Computed values

Cd₂HgTe₃ (space group Cmc2₁)
functional: r²SCAN+rVV10
lattice contribution to the thermal conductivity along a at 300 K (Boltzmann transport, r2SCAN functional): 0.79 W/m·K
b-axis lattice thermal conductivity at 300 K from the Boltzmann transport equation with r2SCAN: 0.79 W/m·K
κph ∥ c (300 K, BTE, r2SCAN): 0.98 W/m·K
cutoff MFP giving half of the total lattice thermal conductivity at 300 K by the BTE with the r2SCAN meta-GGA: 36.4 nm
average LTC at 300 K excluding isotope scattering, from r2SCAN Boltzmann transport calculations: 0.86 W/m·K
four-phonon contribution to the total scattering rate of heat-carrying phonons at 300 K (BTE, r2SCAN): 36.1 %

MgCd2S3 (space group Cmc21)
functional: r²SCAN+rVV10
ρ_calc: 3.96 g/cm3
signed distance to the hull of all other phases (positive above): 17 meV per atom
E_coh per atom: 3.36 eV/atom

Zr2CuSb3 (space group P-4m2)
functional: the Boltzmann equation for a metal (on r²SCAN's electron-phonon coupling, with PBEsol's spin-orbit correction)
r2SCAN electron mean free path at 300 K, including any spin-orbit correction: 5.7 nm
intrinsic (phonon-limited) resistivity ρ at 300 K: 42.29 micro-ohm cm
electrical resistivity of a square nanowire 8 nm wide at 300 K (r2SCAN, with any SOC correction): 53.4 micro-ohm cm
r2SCAN Drude scattering time τ of electrons at 300 K, including any SOC correction: 9.4 fs
r2SCAN electrical resistivity anisotropy ratio (max/min, including any SOC correction): 4.81
phonon-limited resistivity at 300 K along the most conductive direction (r2SCAN, with any spin-orbit correction): 31.12 micro-ohm cm

MnGa4 (space group Im-3m)
functional: r2SCAN
heat of formation: -0.14 eV/atom

AgTe₂Y (space group P4̄2₁m), gap: G0W0, wavelength: 589, thickness: 500
functional: r²SCAN with spin-orbit coupling, by independent particles and with the shift to G0W0's gap, where absorption reaches 1 per μm
E(α = 1 μm⁻¹) with SOC: 1.88 eV

pseudowollastonite-type GeO₃Sr
functional: derived from HSE06, and from the Bethe-Salpeter equation (on r²SCAN's bands, from G0W0's gap), with any spin-orbit correction
excitation energy of the lowest optically active exciton, including any spin-orbit correction: 5.88 eV

HfS₃Sn (space group Pnma)
functional: Boltzmann equation in r²SCAN+rVV10
fraction of the phonon thermal conductivity carried by interband tunneling at 300 K (r2SCAN BTE): 6.00 %
r2SCAN Boltzmann-transport lattice thermal conductivity anisotropy (highest/lowest direction) at 300 K: 6.28
minimum over directions of the lattice thermal conductivity κl at 300 K from r2SCAN Boltzmann transport: 0.73 W/m·K
average relative linewidth ⟨Γ/ω⟩ at 300 K from the r2SCAN phonon Boltzmann equation: 2.70 %
orientation-averaged phonon thermal conductivity at 300 K from r²SCAN Boltzmann transport calculations: 2.09 W/m·K

Cd₅SeTe₄ (space group P3m1)
functional: r2SCAN
ε∞ (r2SCAN): 7.20